First-principles data

GaCuHf2Sb2 (space group P-4m2) by r²SCAN+rVV10 → formation energy from the elements -0.2 eV/atom
Mg2BaF6 (space group P4/mmm) by r²SCAN+rVV10 → static dielectric constant ε0 6
CuLa2CsSe4 (space group Cmcm) by hybrid DFT (HSE06) → calculated direct band gap 1.90 eV
GeSb2I2 (space group R-3m), temperature: 300, bands: hse06, carriers: holes, doping: 19 by strained cells' stresses (r²SCAN+rVV10) → longitudinal modulus used as AMSET input 35 GPa
SrAs (space group R-3m), wavelength: 633, thickness: 10 by r²SCAN+rVV10 → lowest plasma energy ħω_p over all polarisations 0.92 eV, ratio of the second-largest to the largest principal plasma energy 0.63, R(633 nm) 42 %, plasmonic quality factor −ε1/ε2 at 633 nm 0.63, L* value 69, CIELAB a* 0.00
CuLa2CsTeSe3 (space group Cmcm) by hybrid DFT (HSE06) → calculated E_gap 2.0 eV
MoO3·H2O (space group C2) by r²SCAN+rVV10 → V/N 10 A^3/atom
HfGeTe4 (space group Cmc2_1) by derived from G₀W₀@r²SCAN (with r²SCAN's spin-orbit coupling added) → calculated G0W0+SOC band-gap mismatch relative to a target of 0.95 eV 0.21 eV
Li2Ge2Br3Cl3 (space group R3) by DFT (r2SCAN) → highest Γ-point phonon frequency without LO–TO splitting 308 cm⁻¹, phonon frequency ω of the strongest Raman-active mode with 120 < ω < 400 cm⁻¹ 139 cm⁻¹, dS/dΩ of the strongest Raman line within 120–400 cm⁻¹ 316.6 10⁻⁹ per cm and steradian, total Raman dS/dΩ (non-LO modes, 120–400 cm⁻¹) 1521.8 10⁻⁹ per cm and steradian, integrated intensity of the strongest Raman peak between 120 and 400 cm⁻¹ relative to the whole spectrum 13 %
Al2GaInN4 (space group Pm) by a calculation of effective masses (r²SCAN on HSE06's structure, without spin-orbit coupling) → lowest hole effective mass in any crystal direction 0.46 m_0, maximum eigenvalue of the hole effective-mass tensor 3.87 m_0, VB1–VB2 splitting at the VBM 0.30 eV, minimum interband spacing to the next-higher band over near-edge electron states 2.24 eV, smallest energy separation to the next band among states near the valence band maximum 0.21 eV
ThS (space group P63/mmc) by DFT (PBEsol) → magnetization M 0.0 μB/atom
Bi2Pd2Ba (space group P2_1/m) by r²SCAN+rVV10 → magnetization M 0.0 μB/atom
LaRh2B2 (space group I4/mmm) by DFT (r2SCAN) → magnetization M 0.0 μB/atom
NiLiO2 (space group C2/m) by r²SCAN+U → magnetization M 0.0 μB/atom
Pb5Te3I4 (space group P-1) by r²SCAN+rVV10 → formation energy from the elements -0.6 eV/atom
Ag2BaO4 (space group I4_1/a) by hybrid DFT (HSE06) → V/N 15 A^3/atom
NaMgScCN2F4 (space group Pnma) by DFT (r2SCAN) → formation energy from the elements -2.6 eV/atom
Ho2Sb3Te (space group P4mm) by r²SCAN+rVV10 (remark: 4f levels left out) → calculated E_gap 0.0 eV
LuAgS2 (space group P3m1) by r²SCAN+rVV10 → formation energy from the elements -1.5 eV/atom
Ga2GeS5 (space group C2) by DFT (r2SCAN) → ρ 3.42 g/cm³, energy relative to the most stable decomposition products 35 meV/atom
MgCdSi2As4 (space group I-4) by r²SCAN+rVV10 → V/N 23 A^3/atom
OsTiB (space group P-62m) by phonons alone in PBEsol, at 300 K → electron MFP at 300 K 5.9 nm
NbLiTeS (space group R3m) by DFT (r2SCAN) → magnetization M 0.0 μB/atom
Ga2Se5 (space group P2_1) by hybrid DFT (HSE06) → calculated E_gap 2.1 eV